When the Cd(Ga)–Mg(Ga) complex in wurtzite gallium nitride (charge -1, spin 1/2, about Cs symmetry, nucleus: Ga with 4 N at 1.92 to 1.97 Å, 4.43 Å from the atom with the most spin, mean of 2 alike) is calculated with PBEsol on HSE06 geometries (remark: the isotropic part lacks core polarization), the ⁶⁹Ga isotropic hyperfine coupling is -11.9 MHz and the Ga-69 dipolar hyperfine constant A_dip (A∥ = A_iso + 2A_dip) is 1.22 MHz.
We ran DD-PBE0 on HSE06 geometries on the Si(Ga)–Zn(Ga) complex in monoclinic gallium(III) oxide (charge +1, spin 1/2, on the Ga site with 4 O at a mean 1.84 Å and the Ga site with 4 O at a mean 1.84 Å, about C1 symmetry, nucleus: Ga with 4 O at 1.82 to 1.87 Å, 3.25 Å from the atom with the most spin) (remark: the isotropic part lacks core polarization) and found that its ⁶⁹Ga isotropic hyperfine coupling is -24.6 MHz and its Ga-69 dipolar hyperfine constant A_dip (A∥ = A_iso + 2A_dip) is 0.53 MHz.